Simulation summary

Bi3 Sb1 Te6 (P2$_{1}$/m, no. 11) by r²SCAN -> net magnetization 0.0 μB/atom
Cu1 Ga1 Mn1 S3 (Cm, no. 8) by r²SCAN -> net magnetization 0.0 μB/atom
Ge2 Mn2 Pr1 (I4/mmm, no. 139) by r²SCAN (remark: 4f moments left out) -> net magnetization 0.0 μB/atom; vs experiment: saturation moment per atom = 1.18 μB (single crystal, 0 K, magnetization)
Cu1 Ge1 In1 Se4 (I$\bar{4}$, no. 82) by r²SCAN+rVV10 -> net magnetization 0.0 μB/atom
nickel digermanide (Cmce, no. 64) by r²SCAN -> net magnetization 0.0 μB/atom
Y2CuGe4O12 (P-1) by r²SCAN+U (remark: the magnetic order is undecided) -> net magnetization 0.1 μB/atom
Sb1 Se6 Te2 (P$\bar{1}$, no. 2) by r²SCAN+rVV10 -> net magnetization 0.0 μB/atom
Ba4Sr8Ca (R-3m) by r²SCAN+rVV10 -> net magnetization 0.0 μB/atom
Pd4AuBi (C2/m) by r²SCAN -> net magnetization 0.0 μB/atom
Ag3 Ga2 In1 Se6 (I$\bar{4}$, no. 82) by r²SCAN+rVV10 -> net magnetization 0.0 μB/atom
Cu2SnTe3 (Imm2) by r²SCAN+rVV10 -> net magnetization 0.0 μB/atom
B4 Ca3 Mn3 O15 Y1 (Pm, no. 6) by r²SCAN+U -> net magnetization 0.5 μB/atom
N2 Ti3 (R$\bar{3}$c, no. 167) by PBEsol -> net magnetization 0.0 μB/atom
YNi3Si2 (Imma) by r²SCAN -> net magnetization 0.0 μB/atom
Cu2 Se4 Si1 Sr1 (I222, no. 23) by HSE06 -> net magnetization 0.0 μB/atom
La1 Nb1 O6 Te1 (P$\bar{1}$, no. 2) by HSE06 -> net magnetization 0.0 μB/atom
Mg3 O2 Sc9 (P$\bar{3}$m1, no. 164) by r²SCAN+rVV10 (remark: the magnetic order is undecided) -> net magnetization 0.0 μB/atom
TbRhSb (Pnma) by r²SCAN (remark: 4f moments left out) -> net magnetization 0.0 μB/atom
Hf2 N4 Na1 Zr1 (R3m, no. 160) by r²SCAN -> net magnetization 0.0 μB/atom
Al3 La1 Ni2 (P6/mmm, no. 191) by r²SCAN -> net magnetization 0.0 μB/atom
Li2 Mg1 Si1 (P$\bar{4}$3m, no. 215) by HSE06 -> net magnetization 0.0 μB/atom
Mg2 O6 Sb1 V1 (R3, no. 146) by r²SCAN+U -> net magnetization 0.0 μB/atom
Bi1 O4 Rb3 (R3c, no. 161) by r²SCAN -> net magnetization 0.0 μB/atom
Ag2 S3 Te1 (Cc, no. 9) by r²SCAN -> net magnetization 0.0 μB/atom
Al1 Li1 O4 Ti1 (Imma, no. 74) by r²SCAN+U+rVV10 -> net magnetization 0.0 μB/atom
O1 Sn3 Zr5 (P6$_{3}$/mcm, no. 193) by r²SCAN -> net magnetization 0.0 μB/atom
In2 Sc1 Te4 (R$\bar{3}$m, no. 166) by r²SCAN+rVV10 -> net magnetization 0.0 μB/atom
wurtzite-stannite copper cadmium tin sulfide by r²SCAN+rVV10 -> net magnetization 0.0 μB/atom
Fe2 Ga1 Ir1 (F$\bar{4}$3m, no. 216) by r²SCAN -> net magnetization 1.4 μB/atom
Er2 Ge1 Ni1 (Amm2, no. 38) by r²SCAN (remark: 4f moments left out) -> net magnetization 0.0 μB/atom
6H-strontium manganite by r²SCAN -> net magnetization 0.0 μB/atom
CuZn2AlS4 (I-42m) by r²SCANh -> net magnetization 0.0 μB/atom